{"formula": "HgBeTe2", "sg": "I-42d", "case": "K on Hg's site", "xc": "r²SCAN+rVV10, against HSE06's band edges", "defect's acceptor level, above the valence-band top [eV]": 0.25, "defect's deepest level, from the nearer band edge [eV]": 0.25}
{"formula": "RhCr7N16", "sg": "P-6m2, #187", "xc": "r2SCAN meta-GGA", "formation energy [eV per atom]": -0.17}
{"formula": "TaMoN", "sg": "P4/nmm", "case": "(001) surface", "xc": "r²SCAN+rVV10", "surface energy [J/m²]": 1.79}
{"formula": "MgBa2AsP", "sg": "C2/m, #12", "case": "carriers: holes", "xc": "HSE06 hybrid DFT", "hole mass in HSE06, in the lightest direction [mₑ]": 0.40, "hole mass in HSE06, in the heaviest direction [mₑ]": 1.21, "assured density-of-states mass of the holes in HSE06 [mₑ]": 0.54, "complexity factor of the holes in HSE06": 1.1, "assured complexity factor of the holes in HSE06": 1.0, "least vertical distance from the holes' band to the next, near its edge, in HSE06 [eV]": 0.18}
{"formula": "Ni2Mn(116)", "sg": "I41/amd, #141", "xc": "r2SCAN meta-GGA", "adsorption energy of whole CO2 in r2SCAN [eV]": -0.79}
{"formula": "GaCo2Hf2", "sg": "P4/mbm, #127", "xc": "r2SCAN meta-GGA", "density [g/cm³]": 11.43, "energy above competing phases [meV/atom]": 112, "cohesive energy [eV/atom]": 5.36, "states at Fermi level [per eV per atom]": 0.70}
{"formula": "LaNiAg", "sg": "Pnma", "xc": "r2SCAN meta-GGA", "formation energy [eV per atom]": -0.24}
{"formula": "Ta2S", "sg": "Pbcm, #57", "xc": "DFT-LDA", "shear modulus [GPa]": 82, "Young's modulus [GPa]": 212}
{"formula": "InNaTe2", "sg": "Ibam, #72", "xc": "HSE06 hybrid DFT", "calculated least direct gap [eV]": 1.72, "density [g/cm³]": 5.08}
{"formula": "MgAg2SiSe2S2", "sg": "C2, #5", "xc": "r2SCAN meta-GGA", "bulk modulus [GPa]": 57}
{"formula": "Ca2PbO4", "sg": "Pbam", "case": "(010) surface, on: anion", "xc": "r2SCAN meta-GGA", "adsorption energy of H on an anion [eV]": -0.77}
{"formula": "CdSb2", "sg": "I4122, #98", "case": "H interstitial (H_i)", "xc": "the study of a defect (r²SCAN+rVV10, against HSE06's band edges)", "defect's formation energy in mid-gap, under the growth that favours it [eV]": 1.03}
{"formula": "Li3PS4", "sg": "Pmn21", "xc": "r²SCAN+rVV10", "formation energy [eV per atom]": -1.08}
{"formula": "SnCa4N4", "sg": "P-1, #2", "xc": "HSE06 hybrid DFT", "calculated band gap [eV]": 2.19}
{"formula": "Ga2GeO5", "sg": "Cmcm", "xc": "the study of doping limits (r²SCAN, against HSE06's band edges)", "n-type doping limit below the conduction-band bottom [eV]": 0.69, "p-type doping limit above the valence-band top [eV]": 2.27}
{"formula": "PdV3", "sg": "Fm-3m, #225", "xc": "r2SCAN meta-GGA", "shear modulus [GPa]": 44, "Young's modulus [GPa]": 119}